Compound, Symmetry, Case, Method, Remark, Result
hexagonal GaN, -, "interstitial B atom, in the lowest-lying minimum on its diffusion path", PBEsol, a rival form or path lies close; not checked against measurements, "lowest principal value of the elastic dipole (positive if it expands the crystal) (charge +3, Fermi level at the valence band top) 13.4 eV; middle principal value of the elastic dipole (positive if it expands the crystal) (charge +3, Fermi level at the valence band top) 16.8 eV; highest principal value of the elastic dipole (positive if it expands the crystal) (charge +3, Fermi level at the valence band top) 16.8 eV"
2H-MoS2, -, interstitial N atom, r2SCAN+rVV10 with HSE06 band edges, a lower state may be missing, transition level above valence band (0/-1) 0.67 eV; transition level below conduction band (0/-1) 0.81 eV
aqueous-phase C4H6O4, -, "singlet, protonated at carboxyl O ×2; ligand, in any protonation state: succinate", ωB97M-V/SMD//B3LYP-D4 with 12 explicit outer waters, -, mean total intrinsic atomic orbital charge on the outer waters 0.07 e
the gas-phase dissociative electron attachment e⁻ + BuPO3H2 → nBu + PO(OH)2⁻, -, parent molecule: butylphosphonic acid, CCSD(T)//ωB97X-D3(BJ), not checked against measurements, thermochemical threshold energy at 0 K 1.54 eV
"Rb–Pt pair (neutral atoms, isolated)", -, "lowest-energy state found, with respect to the isolated atoms", scalar-relativistic PBE0, not checked against measurements, interaction energy (0.35 Å apart) 9800.5 eV; interaction energy (0.4 Å apart) 6753.1 eV; interaction energy (0.45 Å apart) 4754.7 eV; interaction energy (0.5 Å apart) 3373.8 eV; interaction energy (0.6 Å apart) 1795.7 eV; interaction energy (0.7 Å apart) 1036.7 eV
TiB2, P6/mmm, "Ru migration by the vacancy mechanism, on Ti's site, paired with a vacancy of Ti", optB86b-vdW on r2SCAN geometries, not checked against measurements; may not be converged with the cell's size, solute-vacancy binding energy (positive if they attract) 0.75 eV
"OH-terminated a-InGaZnO4, 6.9 OH/nm²", -, "etch step *Ga + *OH + HF(g) + NH3(g) → *Ga-F + H2O(g) + NH3(g) (HF turning OH into H2O, with NH3 as the proton's relay, with its F going to Ga), A = 1.16 nm² per surface cell", r2SCAN+rVV10, "not checked against measurements; a higher saddle may lie on the way; one patch of a glass that a learned potential made; the saddle covers only a later part of the step; the surface is metastable, as it has a lower form", "activation barrier (from the start of the path) 0.22 eV; transition-state energy (relative to the separated reactants) -1.82 eV; overall barrier (largest rise from any state to a later one, desorption included) 1.70 eV"
wurtzite ZnO, P63mc, "Cu on Zn's site next to a vacancy of Zn, charge +1, spin 2, about C1 symmetry, nucleus: Zn with 4 O at 1.94 to 2.01 Å, 4.55 Å from the atom with the most spin", HSE06, the ground state is unsure; sensitive to the k-mesh; the isotropic part lacks core polarization, principal ⁶⁷Zn hyperfine value (smallest in size) -4.45 MHz; principal ⁶⁷Zn hyperfine value (middle in size) -4.73 MHz; principal ⁶⁷Zn hyperfine value (largest in size) -6.05 MHz
N on O's site in amorphous In-Ga-Zn oxide (In:Ga:Zn = 4:2:3), -, "at an O site originally bonded to Ga at 1.85 Å, Zn at 1.87 Å, In at 2.14 Å", HSE06, "a learned potential made the glass; not checked against measurements, and a related check on crystals missed; the RPA puts such levels lower in energy; one site in one model", transition level below conduction band (+1/-1) 0.71 eV
anatase TiO2 with 4 Al for Ti and 4 Sb for Ti in 8 formula units, -, "lowest arrangement found, stress-free", HSE06 on r2SCAN+rVV10 geometries, the same calculation in r2SCAN+rVV10 missed its lab check; these methods wrongly put other TiO2 phases below rutile, energy relative to the rutile phase 159.1 meV per formula unit
aqueous cleavage of the Al-O bond of [Al(OH)(H2O)4-OH2]²⁺ by water, -, "water exchange in pure water, 3 additional explicit water molecules", LC-ωPBE-D3(BJ)/SMD//B3LYP-D4, this method missed its lab check; continuum solvation is poor at so high a charge; ωB97M-V's barriers on metals are below measured ones, "Gibbs energy barrier at 25 °C (largest rise from the reactants or any minimum reached first) 32.8 kJ/mol; log10 of the Eyring rate per bond in s⁻¹ (25 °C, in pure water) 7.1"
Dy2 O3, No. 206, interstitial H atom, r2SCAN with HSE06 band edges, a lower state may be missing; a charge may not be stable; a further charge may be stable, highest stable charge 1 e; lowest stable charge -1 e